Simulation summary

r2SCAN on r2SCAN+rVV10 geometries run on Pt(111), with a quarter layer of O in fcc hollows (2×2), surface Pt atom (bonded to O and 9 Pt, and to C of the adsorbate; 0.8 Å below the adsorbate-free surface's top heavy atom) beside the adsorbed product of the step RuCp2 → Ru(C5H5)* + C5H5*, coverage 0.94 per nm² (remark: the program warned about the relaxation's electronic state; the product may have lower forms) finished: Bader charge of Pt (ground state) = 0.29 e, Bader charge of Pt (with the core hole, counting its charge) = 0.30 e